AlB4As5 (R3m)
functional: HISS
cell volume per atom: 15.1 Å³/atom